Calculated properties

r2SCAN gives TiRe (Pm-3m) a 11 component of the elastic stiffness tensor in Voigt notation of 376 GPa, a 12 component of the elastic stiffness tensor in Voigt notation of 174 GPa and a 44 component of the elastic stiffness tensor in Voigt notation of 67.4 GPa. r2SCAN gives orthorhombic CKN (Pmmn) an electron effective mass me* along the b direction of 0.70 mₑ, an electron effective mass along a of 1.7 mₑ and an effective electron mass in the c direction of 3.4 mₑ.